| crystal | system | theory | remark | result |
|---|---|---|---|---|
| S substituting for Si at the coincidence interface of B20 CoSi(001) with bcc Ta(110) | one solute atom per 1.15 nm², matched at 6:15 surface cells, rotated by 1°, Ta strained by 2.7% and -3.2% | DFT (r2SCAN) | not checked against measurements; an idealized interface, with no sites tried inside the Ta; r2SCAN probably overstates its magnetism; the host has moments that may be an artifact; the interface was relaxed in a higher electronic state; the conductor would break within itself first | energy to move a solute from a substitutional site in bulk CoSi to the CoSi fracture surface (negative if bound) -2.52 eV |
| substitutional Cu on the Co sublattice at the B20 CoSi(001)/Ta-terminated WC-type TaN(0001) coincidence interface | interfacial solute density of one atom per 1.54 nm², 8:21 surface cells in coincidence at 0°, TaN side strained by -0.5% and -1.5% | DFT (r2SCAN) | not checked against measurements; an idealized interface, with no sites tried inside the TaN; r2SCAN probably overstates its magnetism; the host has moments that may be an artifact; the interface was relaxed in a higher electronic state; the conductor would break within itself first | ΔE$_{seg}$ (substitutional site in bulk CoSi → TaN fracture surface, < 0 if bound) 0.14 eV |